α-cristobalite SiO2(101) with a single-silanol density of 4.9 nm⁻², band of the antisymmetric C-H stretch of CH3 bonded to C (2 modes per cell) at the reacting site before the step O-Ru(EtCp)* + N2H4 → O-Ru(NHNH2)* + EtCpH (earlier: Ru(EtCp)(dmpd) binds at O-H and loses dmpd as Hdmpd; dmpd = 2,4-dimethylpentadienyl), 1.6 nm² cell by r2SCAN+rVV10 => mean length of the bonds involved in the stretch 1.092 Å, Cartesian harmonic force constant k coupling the two atoms along their bond 30.0 eV/Å²
otherwise H-terminated Si(111), band of the symmetric Si-Cl stretch of Cl bonded to Si (mixed with the Si-Si stretch of SiH bonded to two Cl and Si; one mode per cell) at the reacting site after the step SiHCl3(g) → SiHCl2* + Cl* (at two neighbouring top atoms (bare Si and bare Si)), 1.2 nm² cell by rev-vdW-DF2 (remark: the product may have lower forms) => mean length of the bonds involved in the stretch 2.069 Å
NH2/NH-terminated β-Si3N4(0001) (6.0 NH2 nm⁻², 6.0 NH nm⁻²), band of the antisymmetric Si-N stretch of NH bonded to two Si (one mode per cell) at the reacting site after the step N-H* + SiPh(OMe)3 → N-SiPh(OMe)2* + MeOH, 1.5 nm² cell by r2SCAN+rVV10 (remark: the product may have lower forms) => mean length of the bonds involved in the stretch 1.709 Å, Cartesian harmonic force constant k coupling the two atoms along their bond 20.7 eV/Å²
HfO2(-111) (monoclinic, hydroxylated, terminal OH 2.3/nm², bridging OH 2.3/nm²), band of the Hf-F stretch of F bonded to Hf and W (mixed with the antisymmetric W-F stretch of F bonded to Hf and W; skeletal bend at W bonded to five F and two O; the lower in wavenumber of 2 such; one mode per cell) at the reacting site after the step O-H* + WF6 → O-WF5* + HF, 1.3 nm² cell by PBEsol (remark: other bonds also changed, which the equation doesn't show; the product may have lower forms) => mean length of the bonds involved in the stretch 2.122 Å